First-principles data

According to r2SCAN, K₂Mo₂O₁₂TlW₂ (P4̄m2) has a crystallographic density Dx of 7.20 g/cm3, an energy above the lowest-energy combination of other phases of 69 meV/atom, an atomisation energy per atom of 5.55 eV per atom and a DOS(EF) of 0.20 per eV per atom.

At the r2SCAN level, Mg₄NO₅Ti₂ (P3̄m1) shows a crystallographic density Dx of 4.21 g/cm3, an energy above the lowest-energy combination of other phases of 13 meV/atom, an atomisation energy per atom of 5.69 eV per atom and a DOS(EF) of 0.13 per eV per atom.